DFT results

1. Ga2 Ge1 Mg1 N4 (I$\bar{4}$2m), gap: HSE06, wavelength: 589, thickness: 500: DFT (r2SCAN) computed Kane energy E$_{P}$ of the lowest direct interband transition 3.84 eV
2. Co15Sn(CO3)16 (R-3), gap: HSE06, wavelength: 589, thickness: 500: r²SCAN+U computed Kane energy E$_{P}$ of the lowest direct interband transition 0.04 eV
3. LiInSi2O6 (C2/c), gap: HSE06, wavelength: 589, thickness: 500: DFT (r2SCAN) computed Kane energy E$_{P}$ of the lowest direct interband transition 1.03 eV
4. Ag2 Cs2 Te4 Zr1 (C222), gap: HSE06, wavelength: 589, thickness: 500: DFT (r2SCAN) computed Kane energy E$_{P}$ of the lowest direct interband transition 0.36 eV
5. Ca1 P2 Si1 (P4$_{1}$2$_{1}$2), gap: HSE06, wavelength: 589, thickness: 500: DFT (r2SCAN) computed Kane energy E$_{P}$ of the lowest direct interband transition 0.00 eV
6. K2SnP2 (Ibam), gap: HSE06, wavelength: 589, thickness: 500: r²SCAN+rVV10 computed Kane energy E$_{P}$ of the lowest direct interband transition 0.05 eV
7. Ag2 Hg1 Si1 Te4 (I$\bar{4}$2m), gap: HSE06, wavelength: 589, thickness: 500: DFT (r2SCAN) computed Kane energy E$_{P}$ of the lowest direct interband transition 3.76 eV
8. B1 O3 P1 Sr3 (P6$_{3}$/mmc), gap: HSE06, wavelength: 589, thickness: 500: DFT (r2SCAN) computed Kane energy E$_{P}$ of the lowest direct interband transition 0.02 eV
9. La2 N2 S1 (C2/c), gap: HSE06, wavelength: 589, thickness: 500: r²SCAN+rVV10 computed Kane energy E$_{P}$ of the lowest direct interband transition 0.05 eV
10. CrMo7Br16Cl8 (Cm), gap: HSE06, wavelength: 589, thickness: 500: r²SCAN+U+rVV10 computed Kane energy E$_{P}$ of the lowest direct interband transition 0.01 eV
11. orthorhombic CaTiO3 (Pnma), gap: G0W0, wavelength: 589, thickness: 500: DFT (r2SCAN) computed Kane energy E$_{P}$ of the lowest direct interband transition 0.55 eV
12. rock-salt SrO (Fm-3m), gap: HSE06, wavelength: 589, thickness: 500: DFT (r2SCAN) computed Kane energy E$_{P}$ of the lowest direct interband transition 2.12 eV
13. Cu2MgSiS4 (Pmn21), gap: HSE06, wavelength: 589, thickness: 500: DFT (r2SCAN) computed Kane energy E$_{P}$ of the lowest direct interband transition 0.73 eV
14. Ca2PN3 (Cmce), gap: HSE06, wavelength: 589, thickness: 500: DFT (r2SCAN) computed Kane energy E$_{P}$ of the lowest direct interband transition 0.00 eV
15. trechmannite (AgAsS$_{2}$), gap: HSE06, wavelength: 589, thickness: 500: r²SCAN+rVV10 computed Kane energy E$_{P}$ of the lowest direct interband transition 0.06 eV
16. Ca2MoO5 (C2), gap: HSE06, wavelength: 589, thickness: 500: DFT (r2SCAN) computed Kane energy E$_{P}$ of the lowest direct interband transition 0.00 eV
17. O9 Pr3 Re2 (P$\bar{1}$), gap: HSE06, wavelength: 589, thickness: 500: DFT (r2SCAN) (remark: 4f levels left out) computed Kane energy E$_{P}$ of the lowest direct interband transition 0.05 eV
18. Ba3 Mo2 O9 (R$\bar{3}$c), gap: HSE06, wavelength: 589, thickness: 500: DFT (r2SCAN) computed Kane energy E$_{P}$ of the lowest direct interband transition 0.02 eV
19. Cu2 Ge1 S4 Sr1 (P3$_{2}$21), gap: HSE06, wavelength: 589, thickness: 500: DFT (r2SCAN) computed Kane energy E$_{P}$ of the lowest direct interband transition 3.07 eV
20. Al1 Ga1 S3 (Cc), gap: HSE06, wavelength: 589, thickness: 500: DFT (r2SCAN) computed Kane energy E$_{P}$ of the lowest direct interband transition 1.39 eV
21. Ga2 Mo1 O6 (P4$_{2}$/mnm), gap: HSE06, wavelength: 589, thickness: 500: DFT (r2SCAN) computed Kane energy E$_{P}$ of the lowest direct interband transition 0.00 eV
22. Cd1 Sb2 Se4 (C2/m), gap: HSE06, wavelength: 589, thickness: 500: DFT (r2SCAN) computed Kane energy E$_{P}$ of the lowest direct interband transition 0.38 eV
23. monoclinic strontium metaniobate, gap: HSE06, wavelength: 589, thickness: 500: DFT (r2SCAN) computed Kane energy E$_{P}$ of the lowest direct interband transition 0.00 eV
24. BaTe$_{3}$ (barium tritelluride) (P$\bar{4}$2$_{1}$m), gap: HSE06, wavelength: 589, thickness: 500: DFT (r2SCAN) computed Kane energy E$_{P}$ of the lowest direct interband transition 0.05 eV
25. Gd2 Hg1 S4 (Fd$\bar{3}$m), gap: HSE06, wavelength: 589, thickness: 500: DFT (r2SCAN) computed Kane energy E$_{P}$ of the lowest direct interband transition 2.06 eV
26. Al1 Cu1 Hg2 S4 (I$\bar{4}$), gap: HSE06, wavelength: 589, thickness: 500: DFT (r2SCAN) computed Kane energy E$_{P}$ of the lowest direct interband transition 2.66 eV
27. BaAg2GeS4 (I-42m), gap: HSE06, wavelength: 589, thickness: 500: DFT (r2SCAN) computed Kane energy E$_{P}$ of the lowest direct interband transition 0.00 eV
28. Ag$_{2}$SeO$_{4}$ (silver(I) selenate) (Fddd), gap: HSE06, wavelength: 589, thickness: 500: DFT (r2SCAN) computed Kane energy E$_{P}$ of the lowest direct interband transition 0.00 eV
29. SrZnO$_{2}$ (strontium zincate) (Pnma), gap: HSE06, wavelength: 589, thickness: 500: DFT (r2SCAN) computed Kane energy E$_{P}$ of the lowest direct interband transition 1.69 eV
30. Cu2 Li1 S4 Sb1 (I$\bar{4}$2m), gap: HSE06, wavelength: 589, thickness: 500: DFT (r2SCAN) computed Kane energy E$_{P}$ of the lowest direct interband transition 1.40 eV
31. delafossite copper indium oxide (R$\bar{3}$m), gap: HSE06, wavelength: 589, thickness: 500: DFT (r2SCAN) computed Kane energy E$_{P}$ of the lowest direct interband transition 0.00 eV
32. Nd1 Se2 Tl1 (R$\bar{3}$m), gap: HSE06, wavelength: 589, thickness: 500: DFT (r2SCAN) (remark: 4f levels left out) computed Kane energy E$_{P}$ of the lowest direct interband transition 0.87 eV